Simulation summary

Q: What does optPBE-vdW give for the (010) face of monoclinic RbInP (C2/m) (film 6.2 angstroms in thickness)?
A: The conduction band minimum below the vacuum level is 2.68 eV.

Task: estimate the HISS result for tetragonal URu₂Si₂ (I4/mmm) (remark: not the ground state).
Answer: net spin moment 0.41 Bohr magnetons per atom

Task: estimate the PET-OMAD-S (machine-learned potential) result for the (010) surface of Y6AsSe5 (C2/m) (12.1 Å film).
Answer: E_surf 0.87 J/m²

Q: What does PBEsol+DMFT give for rhombohedral Sr₂ScRuO₆ (R3̄) (remark: not the ground state)?
A: The largest long-lived d-shell local moment in the paramagnetic state is 2.351 μ_B and the largest instantaneous d-shell magnetic moment is 2.664 μ_B.